First-principles data

## Ta2LuLaO8 in C2, No. 5, (100) biaxial strain, ε = -1.2%
LDA results
remark: doubtful
reciprocal of the direction-averaged inverse hole effective mass: 2.259 m0

## AlGaB2N4 in Pmm2, No. 25
LDA results
remark: doubtful
reciprocal of the direction-averaged inverse hole effective mass: 1.151 m0

## In2ClBr, sheet
r²SCAN results
reciprocal of the direction-averaged inverse hole effective mass: 0.699 m0

## ZrSi5N8 in I-4, No. 82
GGA-PBEsol results
remark: doubtful
reciprocal of the direction-averaged inverse hole effective mass: 1.566 m0

## anatase-type ZrO2
LDA results
remark: doubtful
reciprocal of the direction-averaged inverse hole effective mass: 1.133 m0

## ScIn5N6 in P31m, No. 157
GGA-PBEsol results
reciprocal of the direction-averaged inverse hole effective mass: 0.366 m0

## chalcopyrite MgSiN2, uniaxial [001] strain of +0.5%
GGA-PBE results
reciprocal of the direction-averaged inverse hole effective mass: 1.468 m0

## Si5GeN8 in Pm, No. 6, (001) biaxial strain, ε = -1.5%
LDA results
reciprocal of the direction-averaged inverse hole effective mass: 1.095 m0

## TaAlO4 in C2/m, No. 12, ε_biax = -3% in the (001) plane, all other strains zero
GGA-PBE results
reciprocal of the direction-averaged inverse hole effective mass: 2.352 m0

## TiZnO3 in C2/m, No. 12
GGA-PBEsol results
remark: doubtful
reciprocal of the direction-averaged inverse hole effective mass: 2.359 m0

## Al2AsSb in P-4m2, No. 115, (001) biaxial strain, ε = +2%
revPBE results
reciprocal of the direction-averaged inverse hole effective mass: 0.154 m0
strain energy: 5.946 meV/atom
average in-plane normal stress (+ tensile, − compressive): 1.703 GPa

## Zn4TeSe3 in P-43m, No. 215, at 4 GPa
GGA-PBE results
reciprocal of the direction-averaged inverse hole effective mass: 0.216 m0

## CdPbBr4, freestanding sheet, +1% in-plane biaxial strain
GGA-PBEsol results
reciprocal of the direction-averaged inverse hole effective mass: 1.149 m0
strain energy: 0.682 meV/atom
mean in-plane stress (σxx + σyy)/2 (negative in compression): 0.269 N/m

## Sn2Ge3SiN8 in C2, No. 5, (001) biaxial strain, ε = +3.6%
GGA-PBE results
remark: doubtful
reciprocal of the direction-averaged inverse hole effective mass: 1.561 m0

## GaAlInSc2N5 in Cm, No. 8, (001) biaxial strain, ε = +3%
r2SCAN+rVV10 results
reciprocal of the direction-averaged inverse hole effective mass: 0.766 m0

## SnGeSi10 in Cm, No. 8, ε_biax = -3% in the (100) plane, all other strains zero
GGA-PBE results
reciprocal of the direction-averaged inverse hole effective mass: 0.211 m0
strain energy: 27.31 meV/atom
average in-plane normal stress (+ tensile, − compressive): -7.044 GPa

## cubic RuO4
r2SCAN+rVV10 results
reciprocal of the direction-averaged inverse hole effective mass: 3.465 m0

## BaAg4SrO4 in C2, No. 5
GGA-PBE results
reciprocal of the direction-averaged inverse hole effective mass: 0.759 m0

## NbAlO4 in P-4m2, No. 115
GGA-PBE results
remark: doubtful
reciprocal of the direction-averaged inverse hole effective mass: 1.043 m0

## K2SnAs2 in Ibam
SCAN results
reciprocal of the direction-averaged inverse hole effective mass: 1.395 m0

## CsLaNb2O7 in P4/mmm, +1% uniaxial strain along [100]
r²SCAN results
reciprocal of the direction-averaged inverse hole effective mass: 1.592 m0

## BaSrHfTiO6 in Pmmm, -1% biaxial strain in the (100) plane
r²SCAN results
remark: doubtful
reciprocal of the direction-averaged inverse hole effective mass: 1.294 m0

## ZrHf2S6 in C2/m, No. 12
GLLB-SC results
reciprocal of the direction-averaged inverse hole effective mass: 0.723 m0

## low cristobalite (SiO2), at 7.5 GPa
LDA results
reciprocal of the direction-averaged inverse hole effective mass: 1.701 m0